First-principles data

| Compound | Space group | System | Method | Remark | Result |
|---|---|---|---|---|---|
| CsRbLi2Se2 | P4mm | - | r²SCAN+D3(BJ)-ATM | - | volume 27.3 Å³/atom |
| 3R-tungsten(IV) sulfide | R3m, no. 160 | +3.6% [11-20]/[1-100] shear strain | LDA | - | energy relative to the unstrained cell 7.076 meV/atom; shear stress 3.728 GPa |
| ordered Mg0.25Cd0.25Zn0.5O | I-42m, no. 121 | - | PET-MAD-S 1.6+D3(BJ) (machine-learned potential) | without LO-TO splitting | highest zone-center phonon frequency 562 cm-1 |
| Ba2HfSe4 | I4/mmm, no. 139 | biaxially strained by +0.5% in the (001) plane | HSE06 | - | strain normal to the (001) plane -0.281 % |
| ordered In0.5Al0.5P0.5Sb0.5 | P2221, no. 17 | keeping the InAlAsSb lattice | HSE06 | without LO-TO splitting | highest zone-center phonon frequency 348 cm-1 |
| Pt2AgIn | P4/mmm, no. 123 | - | PET-OMat-S (machine-learned potential) | without LO-TO splitting | highest zone-center phonon frequency 173 cm-1 |
| Mg4SnC2Sb | P-6m2 | - | r²SCAN+SOC | - | formation energy 0.29 eV/atom |
| Sr2Cr3As2O2 | I-4m2, no. 119 | biaxially strained by -3% in the (001) plane | r²SCAN | - | net magnetic moment 0.39 μB/atom |